At the DFT-r2SCAN level, Y2TaCo2 (Immm, #71) shows a N(E) within ~0.2 eV of EF of 0.861 states/eV per atom.
According to DFT-PBEsol, Fe3Pt2PdNi2 (Pmmm, #47) has a unit cell dimension a of 3.655 Å, a b lattice parameter of 3.722 Å, a unit-cell parameter c of 7.408 Å, a volumetric mass density of 12.88 g/cm^3 and an average nearest-neighbour interatomic distance of 2.567 Å.